{"compound": "the gas-phase reaction Hf(CH3O)(MeCp)2(CH3) + SiH3NHSiH3 → Hf(N(SiH3)2)(MeCp)2(CH3) + CH3OH", "system": "second reactant: a molecular model of an imide bridge; surface modeled: silicon nitride", "method": "ωB97M-V//ωB97X-D3(BJ)", "remark": "not checked against measurements", "enthalpy of reaction at 298 K [kJ/mol]": 39.6, "Gibbs free energy change for the reaction at 100 °C and 1 bar [kJ/mol]": 57.2, "Gibbs free energy change for the reaction at 200 °C and 1 bar [kJ/mol]": 61.0, "Gibbs free energy change for the reaction at 300 °C and 1 bar [kJ/mol]": 64.8, "Gibbs free energy change for the reaction at 400 °C and 1 bar [kJ/mol]": 68.3}
{"compound": "an O vacancy near the interface of amorphous Al2O3 on amorphous SiO2", "system": "1.2 Å into the amorphous Al2O3 from interface 2, at a site bonded to 2 Al", "method": "TASK", "remark": "one site in one model; a metastable level in HSE06; the same calculation in HSE06 missed its lab check", "+1/0 trap level above the valence band edge of amorphous Al2O3 [eV]": 1.88}
{"compound": "dissociation of adsorbed CH3CC into adsorbed CH2CC and H on the Al/Ni-terminated NiAl(110) surface", "method": "optB88-vdW//rev-vdW-DF2", "remark": "the same calculation in rev-vdW-DF2 missed its lab check", "forward activation barrier from the adsorbed reactant [eV]": 1.39}
{"compound": "HCl on the monoclinic HfO2(-111) facet, hydroxylated with 2.3 terminal and 2.3 bridging OH per nm² and carrying 2.3 H2O per nm²", "system": "coverage 0.76 per nm², intact", "method": "HSE06-D3//r2SCAN+rVV10", "remark": "not checked against measurements; at best metastable, as a reacted form is lower in r2SCAN+rVV10", "electronic adsorption energy ΔE_ads, exothermic negative [eV]": -0.45}
{"compound": "(Mg, Hf)-codoped w-AlN with Mg on 16.7% and Hf on 16.7% of cation sites", "system": "(0001) film at 0% biaxial strain, one quasi-random Al32Mg8Hf8N48 cell", "method": "HSE06 on r2SCAN+rVV10 geometries", "remark": "this method missed its lab check", "theoretical electronic band gap (counting any defect levels) [eV]": 3.5}
{"compound": "thermal ALD of Mo on Mo(110) from MoI4, then B2H6", "system": "doses: 10 Pa for 2 s then 100 Pa for 10 s, with 5 s purges", "method": "a mean-field microkinetic model on optB88-vdW//rev-vdW-DF2 (worse than guessing on published processes)", "remark": "this model missed its lab check; unlimited, CVD-like growth from an endless supply of gas, with solid MoB favoured", "net Mo growth per cycle at 400 °C [atoms/nm²]": 69}
{"compound": "(0001) surface of β-Si3N4 bearing 6.0 NH2 and 6.0 NH per square nanometer", "system": "band of the Mo-C stretch of C bonded to Mo and O (the higher in wavenumber of 2 such; one mode per cell) at the reacting site after the step Mo(CO)6 → Mo(CO)5* + CO, 1.5 nm² cell", "method": "rev-vdW-DF2", "remark": "not checked against measurements; the product may have lower forms", "out-of-plane IR intensity per cell [km/mol]": 0.1}
{"compound": "C", "space_group": "Fd-3m", "system": "Ge on C's site next to a vacancy of C, net spin 1 μB at charge -1 and 0 μB at charge -2", "method": "DD-r2SCAN", "remark": "such values missed their lab check", "vertical photoluminescence energy for electron capture at charge -1 [eV]": 2.66, "vertical photoionisation energy for electron release from charge state -2 [eV]": 2.78, "Eem^vert (h⁺ capture, initial q = -2) [eV]": 2.81, "E_opt (vertical), hole photoionization to the valence band from charge -1 [eV]": 2.92}
{"compound": "Cu2O(100) with 5.6 bridging OH/nm² (model of native copper oxide)", "system": "reaction O-H* + MoCl5 → O-MoCl4* + HCl at a full inhibitor layer of (dimethylamino)trimethylsilane (bound by SiMe3(NMe2) + H* → SiC3H9* + C2H7N; 2.8 per nm²), 1.43 nm² cell, gas at 10 Pa", "method": "transition-state theory on r2SCAN+rVV10", "remark": "not checked against measurements; an unconfirmed saddle; its electronic state is in doubt; the adsorbed precursor is ionized, so this holds only at about one per cell; with estimated vibrations", "log10(net TOF / s⁻¹) at 250 °C, without competing reactions": -9.7, "log10(net TOF / s⁻¹) at 400 °C, without competing reactions": -7.6, "log10(net TOF / s⁻¹) at 550 °C, without competing reactions": -6.1}
{"compound": "c-[C(CH(CH3)2)CHCHC(CH3)(O)CHCH]* + O* → c-[C(CH(CH3)2)CHCC(CH3)(O)CHCH]* + OH* on Ru(10-15)", "method": "rev-vdW-DF2", "remark": "this method missed its lab check; a much lower path may exist", "activation energy relative to the separately adsorbed reactants [eV]": 1.73}
{"compound": "dissociative electron attachment to gas-phase OsOF4 yielding OsOF3⁻ + F", "method": "ωB97M-V//ωB97X-D3(BJ)", "remark": "not checked against measurements", "thermodynamic threshold energy at 0 K [eV]": 0.13}
{"compound": "dimerized Si(100)-(2×1) surface saturated with one Cl atom per dimer atom", "system": "reaction HfCl4 → HfCl3* + Cl* (opening one of the surface's Si-Si bonds), 1.18 nm² cell", "method": "HSE06-D3(BJ)//r2SCAN+rVV10", "remark": "r2SCAN+rVV10 missed its lab check on barriers; a higher saddle may lie on the way; a lower path may exist; the saddle covers only part of the step", "activation barrier relative to the adsorbed state [eV]": 2.26, "apparent activation energy relative to the separated reactants [eV]": 1.82}